{"formula": "hexafluoroacetylacetone (enol) adsorbed on bare β-Mo2N(001)", "case": "coverage 0.69 × 10¹⁴ cm⁻², molecular state", "xc": "vdW-DF2", "remark": "the surface is metastable, as it has a lower form", "shortest O(adsorbate)-Mo(surface) bond length [Å]": 2.13}
{"formula": "SiMe3(OH) adsorbed on bare Mo(110)", "case": "coverage 0.89 × 10¹⁴ cm⁻², molecular state", "xc": "rev-vdW-DF2", "shortest O(adsorbate)-Mo(surface) bond length [Å]": 2.23}